Calculated properties

MACE-MPA-0 (machine-learned potential) predicts that hexagonal CdAuP (P63/mmc) has a heat of formation of 0.15 eV per atom.